1. TaCa3O6 in R-3, v(Ta) (q = 0) (site 2 of 2), 40-atom cell: BEEF-vdW DOS within ~0.4 eV of E_F 0.111 states/eV per atom
2. La2InGe2 in P4/mbm, Zr substituting for La, 25% Zr: optB86b-vdW DOS within ~0.4 eV of E_F 0.452 states/eV per atom
3. ε-Al8Fe5, Sn(Al) (11-fold site), 1 in 16: r²SCAN DOS within ~0.4 eV of E_F 0.379 states/eV per atom, spin polarisation in the vicinity of the Fermi level -21.37 %, net magnetic moment of the simulation cell (spin only) 17.31 μB, largest local magnetic moment (spin contribution) 2.408 μB
4. Cu5Pd6V in C2/m: r²SCAN DOS within ~0.4 eV of E_F 0.576 states/eV per atom
5. SrNiCu2Ga4 in R-3m, Pd substituting for Ni, 1 in 4: r²SCAN DOS within ~0.4 eV of E_F 0.332 states/eV per atom
6. CuIn5 in I4/mcm: HSE06 DOS within ~0.4 eV of E_F 0.333 states/eV per atom
7. PdIrLaSb2 in Cmme: GGA-PBEsol (remark: doubtful: the k-mesh, or the interpolation on it, may be too coarse) DOS within ~0.4 eV of E_F 0.430 states/eV per atom
8. Ag2PdCr in P4/mmm: GGA-PBEsol DOS within ~0.4 eV of E_F 0.648 states/eV per atom, spin polarisation in the vicinity of the Fermi level 75.77 %, G_Hill 52.41 GPa, Hill Young's modulus E_H 139.5 GPa, c11 176.8 GPa, c12 123.8 GPa